compound & symmetry & system & method & computed energy gap [eV] \\
\hline
AgAl & P-6m2 & (11-20) surface, 10.4 Å film & DFT (r2SCAN) & 0.00 \\